Simulation summary

Task: estimate the r²SCAN+rVV10 result for monoclinic In6IBr5 (space group C2/m).
Answer: main component V_zz of the EFG tensor at I 9.13 ×10²¹ V/m², η_Q(I) 0.88, absolute value of eQV_zz/h at the iodine nucleus 152 MHz and highest nuclear quadrupole resonance frequency of iodine 41.0 MHz

Q: What does r²SCAN+rVV10 give for triclinic AgIBr (space group P-1)?
A: The main component V_zz of the EFG tensor at Ag is 4.04 ×10²¹ V/m², the η_Q(Ag) is 0.58, the main component V_zz of the EFG tensor at I is 119 ×10²¹ V/m², the η_Q(I) is 0.20, the absolute value of eQV_zz/h at the iodine nucleus is 1980 MHz and the highest nuclear quadrupole resonance frequency of iodine is 589 MHz.